Calculated properties

HSE06-D3(BJ)//r2SCAN+rVV10 run on fluorinated α-Al2O3(0001), with 15.3 F per nm², reaction Al(OCH3)3* → Al vacancy + Al(OCH3)3(g) at a top Al atom (originally bonded to 3 O and 3 F), 1.37 nm² cell (remark: not checked against measurements; a state may be metastable) finished: energy change on desorption of the etch product = 5.37 eV
rev-vdW-DF2//r2SCAN+rVV10 run on β-ZrF4(100), reaction ZrCl2* + 2 F* → Zr vacancy + ZrF2Cl2(g) at a top Zr atom (originally bonded to 6 F), 1.54 nm² cell (remark: not checked against measurements) finished: energy change on desorption of the etch product = 2.37 eV
HSE06-D3(BJ)//r2SCAN+rVV10 run on MgCl2(10-14) slab, reaction Mg(CO)* + 2 Cl* → Mg vacancy + MgCl2(CO)(g) at a top Mg atom (originally bonded to 5 Cl), 1.56 nm² cell (remark: not checked against measurements) finished: energy change on desorption of the etch product = 3.44 eV
RPBE//r2SCAN+rVV10 run on CuCl2(001) slab, reaction CuH2* → Cu vacancy + CuH2(g) at a top Cu atom (originally bonded to 4 Cl), 1.67 nm² cell (remark: not checked against measurements; a lower magnetic state may exist; a state may be metastable; an electron also moves, which the equation doesn't show; electrons also move or pair; includes a rearrangement of the surface; its electronic state is in doubt) finished: energy change on desorption of the etch product = 3.71 eV
RPBE//r2SCAN+rVV10 run on NiCl2(10-14), reaction Ni(OH)2* → Ni vacancy + Ni(OH)2(g) at a top Ni atom (originally bonded to 5 Cl), 1.44 nm² cell (remark: not checked against measurements) finished: energy change on desorption of the etch product = 2.20 eV
ωB97M-V//r2SCAN+rVV10 run on six-coordinated surface site of ScF3(100), reaction ScI2* + F* → Sc vacancy + ScFI2(g) at a top Sc atom (originally bonded to 6 F), 1.62 nm² cell (remark: not checked against measurements; includes a rearrangement of the surface; the vacancy's form may be peculiar to r2SCAN+rVV10) finished: energy change on desorption of the etch product = 4.98 eV
ωB97M-V//r2SCAN+rVV10 run on LaF3(0001) slab, reaction La(C2H5)2* + F* → La vacancy + LaF(C2H5)2(g) at a top La atom (originally bonded to 9 F), 1.33 nm² cell (remark: not checked against measurements; a state may be metastable) finished: energy change on desorption of the etch product = 6.06 eV
r2SCAN+rVV10 run on AgCl(100) slab, reaction Ag(acac)* → Ag vacancy + Ag(acac)(g) at a top Ag atom (originally bonded to 4 Cl), 1.81 nm² cell (remark: not checked against measurements; the whole slab distorted, so it may not be the real surface) finished: energy change on desorption of the etch product = 2.97 eV
RPBE//r2SCAN+rVV10 run on fluorinated bixbyite In2O3(111), with 3.4 F per nm², reaction In(acac)2* + F* → In vacancy + InF(acac)2(g) at a top In atom (originally bonded to 3 O and 3 F), 1.78 nm² cell (remark: not checked against measurements; a state may be metastable) finished: energy change on desorption of the etch product = 0.87 eV
RPBE//r2SCAN+rVV10 run on Cl-covered monoclinic HfO2(-111), 9.2 Cl atoms/nm², reaction Hf(NMe2)3* + Cl* → Hf vacancy + HfCl(NMe2)3(g) at a top Hf atom (originally bonded to 4 O and 3 Cl), 1.31 nm² cell (remark: not checked against measurements; includes the strain of a crowded layer; may include a rearrangement of the surface) finished: energy change on desorption of the etch product = -0.31 eV
RPBE//r2SCAN+rVV10 run on YF3(010), reaction YH3* → Y vacancy + YH3(g) at a top Y atom (originally bonded to 8 F), 1.66 nm² cell (remark: not checked against measurements) finished: energy change on desorption of the etch product = 4.47 eV
rev-vdW-DF2//r2SCAN+rVV10 run on fluorinated β-Ga2O3(010), with 11.6 F per nm², reaction GaCl3* → Ga vacancy + GaCl3(g) at a top Ga atom (originally bonded to 3 F and 2 O), 1.37 nm² cell (remark: not checked against measurements; a state may be metastable; the surface is metastable, as it has a lower form) finished: energy change on desorption of the etch product = 3.00 eV